| crystal | case | method | remark | ΔEB(Ga 2p3/2) relative to the substrate line [eV] |
|---|---|---|---|---|
| clean (101̄0)-oriented GaN surface | surface Ga atom (bonded to 3 N, and to C of the adsorbate; 0.1 Å above the adsorbate-free surface's top heavy atom; one of 2 alike) beside reacted GaMe3 (split into CH3Ga (on Ga and N) and 2 × CH3 (on Ga)), 1.01 nm⁻² coverage | PBEsol ΔSCF on r2SCAN+rVV10 geometries | its lab check passed, but had no case like this; other products may be lower | -0.03 |